Computed values

Ta4TiVO12 (space group Cm) | BEEF-vdW (remark: doubtful: it includes the strain energy of another functional's geometry) | ΔH_mix relative to Ta₂TiO₆ (Cm) and Ta₂VO₆ (Cm) 0.455 meV per atom